With LDA, we obtain for phosphorus replacing selenium (P$_{Se}$) in a sheet of PtHfS$_3$Se (doped with 25% phosphorus) (remark: doubtful) an electron affinity of 5.83 eV.

With HISS+SOC, we obtain for a (100) film of TlHBr2 (about 7 Å thick (on the ordered crystal's own axes), with I for the outermost Br) an electron affinity of 3.17 eV.

Calculations on the (11-20) surface of GaAl2N2P (space group P3m1) (10.0 Å film) with r2SCAN+D3(BJ) yield an electron affinity of 4.01 eV.

With HSE06, we obtain for the (100) B$_5$P$_2$AsSb$_2$ surface (space group C2) (film thickness 15.3 Å) an electron affinity of 4.26 eV.

Calculations on the (001) HfCdF$_6$ surface (space group Fm$\bar{3}$m) (film thickness 8.4 Å) with optPBE-vdW yield an electron affinity of 4.87 eV.

Calculations on the (100) facet of CaTaNO2 (space group I4/mcm, #140) (10.9 Å thick layer) with PBEsol yield an electron affinity of 3.37 eV.

Calculations on the (11$\bar{2}$0) ordered Ga$_{0.2}$Al$_{0.8}$As$_{0.2}$Sb$_{0.8}$ surface (space group R3m) (film thickness 8.6 Å) with PBEsol yield an electron affinity of 4.21 eV.

With vdW-DF-cx, we obtain for the (110) ordered Hf$_{0.5}$Ti$_{0.5}$Se$_2$ surface (space group Imma) (film thickness 12.9 Å) an electron affinity of 5.29 eV.

With r2SCAN, we obtain for the (100) facet of K2TiF5 (space group Immm, #71) (8.0 Å thick layer) an electron affinity of 1.40 eV.

With HSE06, we obtain for the (100) SnCsSe$_3$ surface (space group P$\bar{1}$) (film thickness 17.7 Å) an electron affinity of 3.60 eV.

Calculations on tellurium replacing sulfur (Te$_{S}$) (site 1 of 3) in a sheet of ordered PtS$_{1.5}$Se$_{0.5}$ (doped with 5.56% tellurium) with PBEsol (remark: doubtful) yield an electron affinity of 4.42 eV.

With HISS, we obtain for a sheet of HfZrS2Se2 (space group P21/m) (2 layers) (remark: doubtful: the k-points may have missed a band edge, or a crossing of bands) an electron affinity of 5.03 eV.

With optB86b-vdW, we obtain for a 2D sheet of PbLa$_2$I$_2$ (space group P$\bar{3}$m1) (3 monolayers) an electron affinity of 4.26 eV.

Calculations on a 2D sheet of diarsenic tritelluride with r2SCAN yield an electron affinity of 4.31 eV.

Calculations on a 2D sheet of CdCa$_2$I$_6$ (space group P$\bar{3}$1m) (4 monolayers) with TASK (remark: doubtful: the result may owe much to the strain of another method's geometry) yield an electron affinity of 3.23 eV.

With LDA, we obtain for a 2D sheet of BiSF (space group Pnma) (3 monolayers) an electron affinity of 4.54 eV.

With PBEsol, we obtain for the (100) CsO$_2$Cl surface (space group Cmcm) (film thickness 6.5 Å) an electron affinity of 1.89 eV.

Calculations on the (11$\bar{2}$0) ZnRh$_2$Ba surface (space group R3m) (film thickness 4.4 Å) with HISS+SOC (remark: doubtful) yield an electron affinity of 3.57 eV.

Calculations on the (100) Zn$_2$CdSeTe$_2$ surface (space group I$\bar{4}$m2) (film thickness 4.3 Å) with HSE06 yield an electron affinity of 3.13 eV.

Calculations on the (0001) beta-trigermanium tetranitride surface (space group P6$_3$/m) (film thickness 7.7 Å) with TM yield an electron affinity of 4.86 eV.

With r2SCAN+rVV10+SOC, we obtain for the (100) MgBa$_2$S$_2$I$_2$ surface (space group I4/mmm) (film thickness 7.4 Å) an electron affinity of 2.35 eV.

With PBEsol, we obtain for the (010) disodium peroxide surface (space group Immm) (film thickness 12.1 Å) an electron affinity of 2.35 eV.

With r2SCAN, we obtain for the (001) surface of CsLiCu2Br4 (space group I222) (13.5 Å film) an electron affinity of 2.66 eV.

Calculations on the (11$\bar{2}$0) CoCsF$_3$ surface (space group P6$_3$/mmc) (film thickness 9.3 Å) with HSE06 yield an electron affinity of 1.89 eV.